Calculated properties

crystal	system	method	remark	result
H interstitial close to the Si(001)/Si4O5N2 interface	0.1 Å on the Si side of interface 1, coordinated by 1 N at charge +1 and by 1 Si at charge -1	HSE	one site in one model; this method missed its lab check	isotropic HFCC (29Si) of the atom with the largest spin population, charge state 0 -260.6 MHz
interstitial H near the interface of HfO2/SiO2 on Si0.75Ge0.25(001) strained to Si	1.0 Å into the Si0.75Ge0.25 from interface 1, the upper (001) face of Si0.75Ge0.25 against SiO2, bonded to 2 Si at charge +1, bonded to 1 Si at charge -1	HSE	one site in one model; this method missed its lab check	isotropic HFCC (29Si) of the atom with the largest spin population, charge state 0 -103.9 MHz
a Si dangling bond (backed by two Si and one O) near the interface of HfO2/SiO2 on Si(001)	0.5 Å into the Si from interface 4, the lower (001) face of Si against SiO2	HSE	one site in one model; this method missed its lab check	isotropic HFCC (29Si) of the atom with the largest spin population, charge state 0 -445.8 MHz
Si DB backed by three N atoms near the interface of Si3N4 with the polar faces of GaN	depth 5.1 Å in a-Si3N4 from interface 2 with the N face (000-1) of GaN	HSE	one site in one model; this method missed its lab check	isotropic HFCC (29Si) of the atom with the largest spin population, charge state 0 -834.5 MHz
interstitial H near the interface of pseudomorphic Si0.5Ge0.5 on Si(001)	4.1 Å into the Si from interface 1, bonded to 2 Si at charge +1, bonded to 1 Si at charge -1	HSE	one site in one model; this method missed its lab check	isotropic HFCC (29Si) of the atom with the largest spin population, charge state 0 -114.3 MHz
near-interface Si dangling-bond defect in HfO2/Si(001) (three Si neighbors) after substitution of N for the undercoordinated atom	at a depth of 0.6 Å in Si, measured from interface 1 between its upper (001) face and HfO2	HSE	one site in one model; this method missed its lab check	isotropic HFCC (29Si) of the atom with the largest spin population, charge state -1 -258.7 MHz
H interstitial close to the Si(110)/SiO2 interface	7.7 Å deep in the Si from interface 1, bonds to 2 Si at charge +1 vs. 1 Si at charge -1	HSE	one site in one model; this method missed its lab check	isotropic HFCC (29Si) of the atom with the largest spin population, charge state 0 -106.7 MHz
near-interfacial oxygen vacancy in the SiO2/GaN(1-100) system	2-coordinated site (all Si) in amorphous SiO2, 2.2 Å away from interface 2	HSE	one site in one model; this method missed its lab check	isotropic HFCC (29Si) of the atom with the largest spin population, charge state +1 -370.1 MHz
V_N defect in the interface region of Si3N4 on Si(001)	3-coordinated site (all Si) in amorphous Si3N4, 2.1 Å away from interface 1	HSE	one site in one model; this method missed its lab check	isotropic HFCC (29Si) of the atom with the largest spin population, charge state 0 -792.7 MHz
V_O near the orthorhombic Hf0.5Zr0.5O2(100)/amorphous SiO2 interface	distance to interface 2 = 0.7 Å, in a-SiO2, nearest neighbors 1 × Hf, 1 × Si	HSE	one site in one model; this method missed its lab check	isotropic HFCC (29Si) of the atom with the largest spin population, charge state +1 -1040.0 MHz
complex of one oxygen vacancy and 2 hydrogen atoms near the m-HfO2(001)/a-SiO2 interface	at a depth of 0.5 Å in monoclinic HfO2 from interface 2	HSE	one site in one model; this method missed its lab check	isotropic HFCC (29Si) of the atom with the largest spin population, charge state +1 -1327.2 MHz
near-interfacial silicon vacancy in a SiO2/Si0.75Ge0.25 heterostructure ((001) orientation, Si0.75Ge0.25 strained in plane to match silicon)	at a depth of 0.6 Å in the Si0.75Ge0.25 from interface 2, with 2 O + 2 Si as nearest neighbors	HSE	one site in one model; this method missed its lab check	isotropic HFCC (29Si) of the atom with the largest spin population, charge state -1 -195.5 MHz
missing O atom near the SiO2-on-Si3N4 interface	2-coordinated site (all Si) in amorphous Si3N4, 0.2 Å away from interface 1	HSE	one site in one model; the carrier is trapped on other atoms nearby; this method missed its lab check	isotropic HFCC (29Si) of the atom with the largest spin population, charge state -1 -1075.7 MHz
O-site vacancy near the SiO2 (nitrided)/SiC (4H, polar faces) interface	nitrided SiO2/4H-SiC(0001) interface 1 (Si face), 2.0 Å into the a-SiO2, site coordinated by 2 Si	HSE	one site in one model; this method missed its lab check	isotropic HFCC (29Si) of the atom with the largest spin population, charge state +1 -1077.8 MHz
O vacancy near the interface of SiO2 on Si-strained Si0.5Ge0.5(001)	2-coordinated site (all Si) in amorphous SiO2, 0.7 Å away from interface 2	HSE	one site in one model; this method missed its lab check	isotropic HFCC (29Si) of the atom with the largest spin population, charge state +1 -428.1 MHz
interstitial H near the interface of ZrO2/SiO2 on Si(001)	1.0 Å into the Si from interface 1, the upper (001) face of Si against SiO2, bonded to 2 Si at charge +1, bonded to 1 Zr at charge -1	HSE	one site in one model; this method missed its lab check	isotropic HFCC (29Si) of the atom with the largest spin population, charge state 0 -99.3 MHz
missing silicon atom near the interface of pseudomorphic Si0.75Ge0.25 on Si(001)	d = 3.4 Å from interface 1 into Si0.75Ge0.25, NN: 4 Si	HSE	one site in one model; this method missed its lab check	isotropic HFCC (29Si) of the atom with the largest spin population, charge state +1 -235.8 MHz